formula; space group; method; result
Pb₂ZrF₈; No. 62; r²SCAN; "mean atoms-in-molecules (AIM) charge on Pb 1.66 e; mean atoms-in-molecules (AIM) charge on Zr 2.87 e; mean atoms-in-molecules (AIM) charge on F -0.77 e"
LaIrAs₂; No. 166; r²SCAN; "mean atoms-in-molecules (AIM) charge on La 1.56 e; mean atoms-in-molecules (AIM) charge on Ir -0.43 e; mean atoms-in-molecules (AIM) charge on As -0.57 e"